Calculated properties

| Formula | Space group | Method | Remark | Formation energy [eV/atom] |
|---|---|---|---|---|
| NaNbF6 | Fm-3m | DFT (PBEsol) | - | -3.15 |
| rhombohedral In5Al2As5P2 | R3m | DFT (r2SCAN) | - | -0.43 |
| tetragonal NaAu2Cl3 | I4/mmm | PET-OMat-S (machine-learned potential) | doubtful: it relaxed to a cell whose proportions differ from the given one's by over 8% | -0.66 |
| tetragonal Al2SiTe | I-42d | DFT (PBEsol) | - | -0.09 |
| NaInGeO4 | I-4 | hybrid DFT (HSE06) | - | -1.70 |
| tetragonal PtAu2Zn3 | P4/mmm | DFT-LDA | doubtful: it includes the strain energy of another functional's geometry | -0.32 |
| cubic Ag3SeO4F | P-43m | DFT (r2SCAN) | - | -0.66 |
| tetragonal Ti4NbVSi4 | P4/m | SCAN | - | -0.75 |